Simulation summary

CdPbGeO$_4$ (Pmc2$_1$), biaxial ε$_∥$ = -0.8%, (100) plane by HSE06 -> strain energy per atom 0.824 meV atom⁻¹, average of the two in-plane principal stresses (tension taken as positive) -1.128 GPa
hexagonal WSi$_2$, +0.8% [11-20] uniaxial strain by PET-MAD-S 1.6 (machine-learned potential) -> strain energy per atom 1.053 meV atom⁻¹, σ (uniaxial, tension positive) 3.107 GPa
LiLuC$_2$O$_6$ (R-3), +0.8% [0001] uniaxial strain by MACE-MPA-0 (machine-learned potential) -> strain energy per atom 0.186 meV atom⁻¹, σ (uniaxial, tension positive) 0.703 GPa
half-Heusler TiPtGe (F-43m), +1.6% biaxial strain parallel to (001), zero out-of-plane strain by PBEsol -> strain energy per atom 8.818 meV atom⁻¹, average of the two in-plane principal stresses (tension taken as positive) 5.403 GPa
InGaNAs (R3m), -1% biaxial strain in the (0001) plane by PBEsol -> strain energy per atom 1.899 meV atom⁻¹, average of the two in-plane principal stresses (tension taken as positive) -1.488 GPa
Zn$_2$SeTe (R3m), biaxial ε$_∥$ = +3%, (0001) plane by PBEsol -> strain energy per atom 13.51 meV atom⁻¹, average of the two in-plane principal stresses (tension taken as positive) 3.081 GPa
K$_2$CdSiTe$_4$ (I-42m), +2.4% shear deformation between [110] and [001] by WC -> strain energy per atom 0.460 meV atom⁻¹, shearing stress 0.195 GPa
BeO (F-43m), biaxial ε$_∥$ = +1%, (110) plane by MS-B86bl -> strain energy per atom 2.015 meV atom⁻¹, average of the two in-plane principal stresses (tension taken as positive) 4.936 GPa
fcc Cu, +1.5% biaxial strain parallel to (110), zero out-of-plane strain by r2SCAN (remark: doubtful: two programs disagree under PBEsol) -> strain energy per atom 5.982 meV atom⁻¹
ZrO$_2$ (P4$_2$/nmc), +4.5% shear deformation between [100] and [001] by r2SCAN -> strain energy per atom 1.898 meV atom⁻¹, shearing stress 1.145 GPa
Hf$_2$ZrSSe$_5$ (Cm), biaxial ε$_∥$ = -2%, (001) plane by MACE-MPA-0+D3(BJ) (machine-learned potential) -> strain energy per atom 8.412 meV atom⁻¹, average of the two in-plane principal stresses (tension taken as positive) -2.985 GPa
TiMoCu (P4/nmm), +1.5% biaxial strain parallel to (100), zero out-of-plane strain by PET-MAD-S 1.6 (machine-learned potential) -> strain energy per atom 6.677 meV atom⁻¹, average of the two in-plane principal stresses (tension taken as positive) 4.816 GPa